DFT results

Calculations on the (100) surface of CsAc2F7 (space group Cmmm) (15.5 Å film) with hybrid DFT (HSE06) yield a surface energy of 0.33 J/m2.

Calculations on a (1 0 0)-oriented surface of SrAuP (space group I4₁md) (10.7 Å thick film) with r²SCAN+D3(BJ) yield a surface energy of 1.17 J/m2.

Calculations on the (001) surface of Nb8Pd (space group Fmmm) (13.7 Å film) with hybrid DFT (HSE06) (remark: doubtful: it includes the strain energy of another functional's geometry) yield a surface energy of 2.67 J/m2.

Calculations on the (10-11) surface of D019 Ti3Sn (space group P63/mmc) (6.9 Å film) with DFT (r2SCAN) yield a surface energy of 1.98 J/m2.

With HSE12s, we obtain for a (10-10)-oriented surface of NbV₂ (space group P6₃/mmc) (13.1 Å thick film) (remark: doubtful: it includes the strain energy of another functional's geometry) a surface energy of 2.84 J/m2.

With optB86b-vdW, we obtain for a (11-20)-oriented surface of LiAuH₂ (space group R-3m) (14.1 Å thick film) (remark: doubtful: it includes the strain energy of another functional's geometry) a surface energy of 0.51 J/m2.

Calculations on the (100) surface of RbCa2Cl5 (space group Immm) (4.2 Å film) with DFT (r2SCAN) yield a surface energy of 0.21 J/m2.

With DFT-LDA, we obtain for a (10-10)-oriented surface of PdPtSb₂ (space group P-3m1) (14.3 Å thick film) (remark: doubtful: it includes the strain energy of another functional's geometry) a surface energy of 0.87 J/m2.

Calculations on the (100) surface of FrLiPo (space group P4/nmm) (15.4 Å film) with DFT (PBEsol) yield a surface energy of 0.26 J/m2.

With DFT (PBEsol), we obtain for a (11-20)-oriented surface of InBiSe₂ (space group R3m) (6.3 Å thick film) a surface energy of 0.40 J/m2.

With MS0, we obtain for a (1 1 0)-oriented surface of WAlO₄ (space group C2/m) (14.5 Å thick film) (remark: doubtful: it includes the strain energy of another functional's geometry) a surface energy of 1.54 J/m2.

Calculations on a (1 1 0)-oriented surface of CdF₂ (cadmium(II) fluoride) (space group P4₂/mnm) (10.8 Å thick film) with r²SCAN+SOC yield a surface energy of 0.53 J/m2.

With DFT (PBEsol), we obtain for a (11-20)-oriented surface of InGaAs₂ (space group R-3m) (7.7 Å thick film) a surface energy of 0.56 J/m2.

With DFT (PBEsol), we obtain for the (001) surface of CrIrCo2 (space group Cmcm) (4.0 Å film) (remark: doubtful) a surface energy of 2.78 J/m2.

Calculations on a (1 1 0)-oriented surface of TiAuAl (space group I4mm) (10.4 Å thick film) with DFT (PBEsol) yield a surface energy of 1.62 J/m2.

With MACE-MPA-0 (machine-learned potential), we obtain for a (1 0 0)-oriented surface of Pt₈Ge (space group I4/mmm) (16.5 Å thick film) a surface energy of 1.60 J/m2.